First-principles data

With DD-RSH-CAM, we obtain for Cr on Si's site in α-Si3N4 (P31c) (on the 6c site with 4 N neighbours at a mean 1.74 Å) (remark: a lower state may be missing; less sure for a partly filled d or f shell; a charge may not be stable; the carriers may be the host's own; this method missed its lab check) a (2-/4-) level relative to the valence band maximum of 7.07 eV and a (2-/4-) level's depth below the conduction band minimum of 0.18 eV. With r2SCAN with HSE06 band edges, we obtain for B on the O site (BO) in m-HfO2 (on the 4e site with 3 Hf + 1 O neighbours at a mean 2.19 Å) (remark: the host's gap may be too narrow) a (3+/+) level relative to the valence band maximum of 3.54 eV and a (3+/+) level's depth below the conduction band minimum of 2.15 eV. Calculations on As on the Ta site (AsTa) in B-Ta2O5 with G0W0@r2SCAN + r2SCAN relaxation energies (remark: the host's gap is unsure; the carriers probably lie mostly on the host's atoms; not converged with the cell's size; not checked against measurements) yield a (0/2-) level relative to the valence band maximum of 3.11 eV. With dielectric-dependent range-separated hybrid r2SCAN, we obtain for vanadium incorporated in place of zirconium in a single 1T-ZrSe2 layer in vacuum (remark: depends on the cell's size; a charge is only barely stable; such values missed their lab check) a (2+/+) level relative to the valence band maximum of 0.14 eV, a (2+/+) level's depth below the conduction band minimum of 1.68 eV and a vacuum-referenced (+2/+1) charge transition level of -6.35 eV.